[r2SCAN-D4//ωB97X-D3(BJ)] homogeneous gas-phase silylation step NbCl₅ + SiH₄ → Nb(SiH₃)Cl₄ + HCl (remark: not checked against measurements): reaction enthalpy at 298 K = 106.7 kJ/mol
[r2SCAN-D4//PBE0-D3(BJ)] the gas-phase reaction AlCl3 + NH3 → AlCl2(NH2) + HCl (remark: not checked against measurements): reaction enthalpy at 298 K = 51.7 kJ/mol
[PBE0-D3(BJ)//ωB97X-D3(BJ)] oxidative addition reaction IrCl(CO)₂ + SiH₂Cl₂ → Ir(SiH₂Cl)Cl₂(CO)₂ in the gas phase (remark: the same calculation in ωB97M-V missed its lab check on transition metals' reaction enthalpies): reaction enthalpy at 298 K = -80.2 kJ/mol
[ωB97M-V//PBE0-D3(BJ)] the gas-phase reaction MoCl4(NCMe)2 + SiH4 → MoHCl3(NCMe)2 + SiH3Cl, NCMe: acetonitrile (remark: not checked against measurements): reaction enthalpy at 298 K = 18.4 kJ/mol, Gibbs energy of reaction at 298 K and 1 bar = 12 kJ/mol, Gibbs energy of reaction at 500 K and 1 bar = 8 kJ/mol, Gibbs energy of reaction at 700 K and 1 bar = 4 kJ/mol
[r2SCAN+rVV10//PBE0-D3(BJ)] the gas-phase reaction Ru(C6H6)(chd) → Ru(chd) + C6H6, chd: 1,3-cyclohexadiene (remark: not checked against measurements): reaction enthalpy at 298 K = 317.9 kJ/mol
[optB88-vdW//PBE0-D3(BJ)] the gas-phase reaction SiBr3N(CH3)2 → SiBr3NCH3 + CH3: reaction enthalpy at 298 K = 341.1 kJ/mol
[ωB97M-V//ωB97X-D3(BJ)] protolytic ligand substitution of TiBr₄(g) with (CH₃)₂NNH₂(g) that produces Ti(CH₃N(CH₃)NH)Br₃(g) and releases HBr(g) (remark: this method missed its lab check on transition metals' reaction enthalpies): reaction enthalpy at 298 K = -17.2 kJ/mol, Gibbs energy of reaction at 100 °C and 1 bar = -11.4 kJ/mol, Gibbs energy of reaction at 200 °C and 1 bar = -10.0 kJ/mol, Gibbs energy of reaction at 300 °C and 1 bar = -8.8 kJ/mol, Gibbs energy of reaction at 400 °C and 1 bar = -7.8 kJ/mol
[r2SCAN-D4//ωB97X-D3(BJ)] gas-phase reaction HfCpCl3 + cyclo[CH2SiH2CH2SiH2] → Hf(CH2SiH2CH2SiH2(cyclo[CHCHCHCHCH]))Cl3, second reactant: a molecular model of a carbosilane ring of two Si; surface modeled: a low-k organosilicate (remark: not checked against measurements; the new group bends back onto the metal, which a surface may not allow): reaction enthalpy at 298 K = 67.8 kJ/mol
[PW6B95-D3(BJ)//ωB97X-D3(BJ)] homogeneous gas reaction MoO₂Br₂ + SiH₄ → Mo(SiH₃O)(OH)Br₂ (addition route) (remark: not checked against measurements): reaction enthalpy at 298 K = -79.0 kJ/mol
[PBE0-D3(BJ)//ωB97X-D3(BJ)] vapor-phase SiCl₂ insertion into a bond of TiF₄ producing Ti(SiCl₂F)F₃ (remark: the same calculation in ωB97M-V missed its lab check on transition metals' reaction enthalpies): reaction enthalpy at 298 K = -90.1 kJ/mol
[optB88-vdW//PBE0-D3(BJ)] the gas-phase reaction CF2CCHC(CF2)OH → CF2CCCCF2 + H2O (remark: not checked against measurements): reaction enthalpy at 298 K = 104.0 kJ/mol
[PBE0-D3(BJ)] gas-phase reaction IrBr3 + NH3 → IrBr2(NH2) + HBr (remark: not checked against measurements; a ground state's spin is unsure): reaction enthalpy at 298 K = 22.1 kJ/mol, reaction entropy at 298 K and 1 bar = -18 J/(mol K)